Computed values

gaseous SiCl2(OH)2, name: dichlorodihydroxysilane by binary-encounter-Bethe (BEB) theory on Hartree-Fock orbitals with an ωB97M-V threshold (remark: not checked against measurements) -> peak electron-impact total ionization cross section (TICS) 11.3 Å², incident electron energy at maximum ionization cross section 82 eV